{"formula": "Cr1 Fe2 Nb2 Ru1", "sg": "C2/m", "xc": "vdW-DF-C09", "remark": "doubtful: it includes the strain energy of another functional's geometry", "enthalpy of mixing ΔH_mix from the R3̄m end members Nb₂CrFe₃ and Nb₂CrRu₃ [meV per atom]": 3.338}